## Sr2ZrO4 (Pbam)
DFT-HSE06 results
calculated energy band gap: 5.2 eV

## Hg3Cd2S2Te3 (R3m, rhombohedral), (11-20) face, t_film = 8.8 Å
HISS results
calculated energy band gap: 1.9 eV

## NiGe (P4/nmm), (001) surface, 14.4 Å film
DFT-r2SCAN results
calculated energy band gap: 0.0 eV

## KLuO2 (P63/mmc), (11-20) surface, 5.0 Å film
HISS+SOC results
calculated energy band gap: 3.2 eV

## In2CaBa2Sb4 (C2/m, monoclinic), (010) face, t_film = 5.1 Å
DFT-HSE06 results
calculated energy band gap: 0.3 eV

## Al2MgB6, (10-10)-cut slab, approximately 14 Å in thickness, {11-20}-oriented in the parent hexagonal frame, gallium in place of the outermost aluminum
DFT-r2SCAN results
calculated energy band gap: 0.0 eV

## MgSi2O5 (Cmcm, orthorhombic), (001) face, t_film = 4.8 Å
DFT-r2SCAN results
calculated energy band gap: 3.6 eV

## MoTiSe4 (Cm, monoclinic), two-dimensional (2D) nanosheet, 4L
HSE06+D3(BJ) results
calculated energy band gap: 0.0 eV

## Al6Ni (R-3, rhombohedral), (10-10) face, t_film = 10.5 Å
PBEsol+DMFT results
calculated energy band gap: 0.0 eV

## AlGa3BAs5 (Cm, monoclinic), (010) face, t_film = 5.8 Å
sX-LDA results
calculated energy band gap: 0.5 eV

## Ni2RhNb (P4/mmm, tetragonal)
DFT-HSE06 results
calculated energy band gap: 0.0 eV

## VAgCs2S4 (Fddd, orthorhombic), (010) face, t_film = 7.0 Å
DFT-PBEsol results
calculated energy band gap: 1.4 eV

## Mg3Sr4, (110)-cut slab, ~9 Å thick, outermost Mg replaced by Al
DFT-HSE06 results
calculated energy band gap: 0.0 eV

## Nb3Sr4SbO14 (Cm, monoclinic)
PBEsol0 results
calculated energy band gap: 4.6 eV

## AgMgSr2 (P4/mmm, tetragonal)
HSE03+SOC results
calculated energy band gap: 0.0 eV

## Al2ZnLa4 (R-3m, rhombohedral)
DFT-HSE06 results
calculated energy band gap: 0.0 eV